Compound	Symmetry	Method	Result
Zn5Be4Fe3Si6O24	P1	PBEsol, quasi-harmonic to first order	αL (directional mean, 300 K, PBEsol) 1.7 ppm/°C; DFT-PBEsol average linear TEC in the range 300–1000 K 3.6 ppm/°C; average Grüneisen parameter at room temperature (PBEsol) 0.28; PBEsol temperature derivative of pressure at constant volume at room temperature 0.70 MPa/K
LiCdIn2	P4/mmm	r2SCAN	atomic volume 21.8 A^3/atom